Crystal & Space group & Case & Method & Remark & Result & measured \\
\hline
TaKO$_{3}$ & Pm-3m & +2.4% uniaxial strain along [001] & DFT-PBEsol & - & lowest zone-centre optic mode frequency (negative when imaginary) -200.7 cm^-1; direction-averaged optical dielectric constant 5.495; polarization-averaged long-wavelength refractive index 2.344; n$_{e}$ − n$_{o}$ 0.020 & unstrained TaKO3 (Pm-3m): electronic permittivity = 4.592; unstrained TaKO3 (cubic perovskite, Pm-3m): refractive index = 2.24 (at 633 nm, 298 K) \\
AlLu & Pm-3m & +1.6% uniaxial strain along [001] & SCAN+rVV10 & - & volume per atom 21 Å3/atom & - \\
VInO$_{2}$ & R-3m & - & DFT-HSE06 & - & isotropic aggregate V$_{S}$ 2.756 km/s; elastic Debye temperature θ$_{D}$ 393.4 K & - \\
Co$_{4}$RhZr & F-43m & - & r2SCAN+rVV10 & - & calculated band-gap energy 0.0 eV & - \\
In$_{3}$NAs$_{2}$ & P3m1 & -3% uniaxial strain along [0001] & SevenNet-0 (machine-learned potential) & - & volume per atom 24 Å3/atom & - \\
Cd2Mg2ZnSe5 & R3m & - & mBEEF & - & electron band mass 0.18 m_e & - \\
9R perovskite BaSiO$_{3}$ & - & -3% uniaxial strain along [1-100] & DFT-r2SCAN & - & total energy per atom referenced to zero strain 8.387 meV/atom; axial stress under uniaxial loading (tensile positive) -7.710 GPa & - \\
SbSO & I4/mmm & - & DFT-r2SCAN & - & volume per atom 17 Å3/atom & - \\
HgCd$_{4}$S$_{3}$Te$_{2}$ & R3m & +6.75% shear strain between [11-20] and [1-100] & DFT-r2SCAN & - & average nearest-neighbor distance 2.624 Å; minimum first-shell coordination distance d$_{min}$ of S 2.531 Å; longest S–X distance (X = first-shell neighbor) 2.634 Å & - \\
BiAuS$_{2}$ & R-3m & +1.5% biaxial strain in the (0001) plane & PET-OMat-S (machine-learned potential) & - & total energy per atom referenced to zero strain 1.758 meV/atom; mean in-plane stress σ$_{∥}$ (positive = tensile) 0.634 GPa & - \\
Zr2PdSi2 & C2/m & - & DFT-PBEsol & - & electronic DOS in a window of about ±0.4 eV centered on the Fermi energy 0.601 states/eV per atom; highest Γ-point phonon frequency of the simulation cell 443.1 cm^-1 & - \\
Sc2In2Al3N7 & R3m & - & DFT-PBEsol & - & volume per atom 10 Å3/atom & - \\
IrTi$_{5}$ & Cmmm & - & MACE-MPA-0 (machine-learned potential) & without LO-TO splitting & maximum zone-center phonon frequency (no LO-TO splitting) 213 cm^-1 & - \\
WNbSeTe$_{3}$ & P3m1 & - & r2SCAN+rVV10 & - & E$_{f}$ -0.4 eV per atom & - \\
Cs2AcLaSe2S2 & P2/m & - & B3PW91 & - & calculated band-gap energy 3.6 eV & - \\
Mo$_{2}$ZrTaP$_{4}$ & Pmm2 & - & DFT-PBEsol & without LO-TO splitting & maximum zone-center phonon frequency (no LO-TO splitting) 428 cm^-1 & - \\